Calculated properties

| Crystal | System | Functional | Remark | Ru 3d5/2 XPS peak position on a Fermi-referenced binding-energy scale calibrated with one measured line [eV] | Ru 3d5/2 binding energy shift relative to the substrate peak [eV] |
|---|---|---|---|---|---|
| Ru(0001), with a quarter layer of O in hcp hollows (2×2) | surface Ru atom (bonded to 2 O and 9 Ru, and to Ti of the adsorbate; 1.3 Å below the adsorbate-free surface's top heavy atom) beside reacted TiCl4 (split into Cl3Ti (on O and Ru) and Cl (on Ru)), coverage 0.99 per nm² | PBEsol ΔSCF on r2SCAN+rVV10 geometries | its lab check passed, but had no case like this; other products may be lower | 279.96 | -0.03 |